Computed values

formula & symmetry & method & remark & net magnetic moment [μB per atom] \\
\hline
Li$_{3}$Ge & Cmmm, No. 65 & GGA-PBE & - & 0.00 \\
TaWSe$_{4}$ & Pmma, No. 51 & r2SCAN+rVV10 & the magnetic order is undecided & 0.07 \\
Mn$_{2}$Ni$_{3}$As$_{3}$ & P6$_{3}$/mcm, No. 193 & r²SCAN & - & 1.00 \\
SrCaZn2 & Pmmn & r²SCAN & - & 0.00 \\
Ba$_{3}$CdN & Cmcm, No. 63 & r²SCAN & - & 0.00 \\
Pa2Ir2Sn & P4/mbm & r²SCAN & - & 0.00 \\
Ba2TbNbO6 & I4/m & GGA-PBE & 4f moments left out & 0.00 \\
LiZnCrF$_{6}$ & P312, No. 149 & r2SCAN+U & - & 0.33 \\